We ran PBEsol + a Boltzmann size-effect model on MoPt2-type WPt₂ (Fuchs–Sondheimer p = 0, no grain-boundary scattering, averaged over orientations) (remark: not checked against measurements; its bulk resistivity comes from a calculation that missed its lab check) and found that its thin-film resistivity at 295 K (5 nm thick) is 31.9 μΩ cm, its thin-film resistivity at 295 K (10 nm thick) is 25.6 μΩ cm, its thin-film resistivity at 295 K (20 nm thick) is 22.2 μΩ cm and its thin-film resistivity at 295 K (50 nm thick) is 20.3 μΩ cm.
We ran r2SCAN + a Boltzmann size-effect model on CaAu2 (space group Imma) ((001) top surface, current in that plane and perpendicular to [100], single crystal with fully diffuse surfaces) (remark: not checked against measurements; its bulk resistivity comes from a calculation that missed its lab check) and found that its thin-film resistivity at 295 K (5 nm thick) is 34.2 μΩ cm, its thin-film resistivity at 295 K (10 nm thick) is 26.3 μΩ cm and its thin-film resistivity at 295 K (20 nm thick) is 21.9 μΩ cm.
When orthorhombic Lu₂Ni₂In (space group Cmmm) (top surface (110), transport within that plane at right angles to [001], monocrystalline, completely diffuse boundary scattering, cell chosen with a < b) is calculated with r2SCAN + a Boltzmann size-effect model (remark: not checked against measurements; its bulk resistivity comes from a calculation that missed its lab check), the thin-film resistivity at 295 K (5 nm thick) is 60.0 μΩ cm, the thin-film resistivity at 295 K (10 nm thick) is 46.5 μΩ cm and the thin-film resistivity at 295 K (20 nm thick) is 39.4 μΩ cm.
When ScPtGa (space group Pnma) ((011) top surface, current in that plane and perpendicular to [100], single crystal with fully diffuse surfaces) is calculated with r2SCAN + a Boltzmann size-effect model (remark: not checked against measurements; its bulk resistivity comes from a calculation that missed its lab check), the thin-film resistivity at 295 K (5 nm thick) is 62.8 μΩ cm, the thin-film resistivity at 295 K (10 nm thick) is 50.2 μΩ cm and the thin-film resistivity at 295 K (20 nm thick) is 43.8 μΩ cm.
When orthorhombic MoCo₂B₄ (space group Immm) (single-crystalline, (001) top surface, in-plane current with I ⟂ [100], specularity parameter p = 0 at all surfaces) is calculated with r2SCAN + a Boltzmann size-effect model (remark: not checked against measurements; its bulk resistivity comes from a calculation that missed its lab check), the thin-film resistivity at 295 K (5 nm thick) is 16.6 μΩ cm, the thin-film resistivity at 295 K (10 nm thick) is 12.9 μΩ cm and the thin-film resistivity at 295 K (20 nm thick) is 10.9 μΩ cm.
We ran r2SCAN + a Boltzmann size-effect model on monoclinic Ni₃Sn₄ (space group C2/m) (single-crystalline, (101) top surface, in-plane current with I ⟂ [010], specularity parameter p = 0 at all surfaces) (remark: not checked against measurements; its bulk resistivity comes from a calculation that missed its lab check) and found that its thin-film resistivity at 295 K (5 nm thick) is 26.2 μΩ cm, its thin-film resistivity at 295 K (10 nm thick) is 21.2 μΩ cm and its thin-film resistivity at 295 K (20 nm thick) is 18.5 μΩ cm.